| Crystal | Symmetry | Method | ρλ figure of merit along the worst transport axis [×10⁻¹⁶ Ω m²] | Spin polarization P of the electric current [%] |
|---|---|---|---|---|
| triclinic YbNaP2S6 | P-1, #2 | r²SCAN | 265 | -85 |